Calculated properties

orthorhombic CaSi2 (space group Fddd) | r²SCAN (remark: doubtful) | density of states within about 0.4 eV of the Fermi level: 0.249 states/eV per atom
(11-20)-oriented rhombohedral ZnGeN2 surface (space group R3m), 4.8 Å film | PET-OMat-S+D3(BJ) (machine-learned potential) | surface energy: 1.64 J/m2
(010)-oriented monoclinic In3PAsSb surface (space group Cm), 8.7 Å film | WC | ionization energy: 4.82 eV
hexagonal VWS4 (space group P-6m2) | PBE | density of states within about 0.4 eV of the Fermi level: 0.260 states/eV per atom | spin polarisation near the Fermi level: -24.31 % | largest spin moment on one atom: 0.965 μB